Computed values

Calculations on Ta(CH₃)₂(NH₃)Cl₂ adsorbed on the N-terminated (101̄1) surface of ε-TaN with rev-vdW-DF2 yield a shortest adsorbate-to-substrate Ta–N bond distance of 2.05 Å, a nearest-neighbour distance from adsorbate Ta to surface Ta of 2.95 Å, a shortest adsorbate-to-substrate Cl–Ta bond distance of 2.51 Å, a longest tantalum-carbon bond length in the adsorbate of 2.23 Å, a longest tantalum-chlorine bond length in the adsorbate of 2.65 Å and a Ta-N bond length of the adsorbed species of 2.36 Å.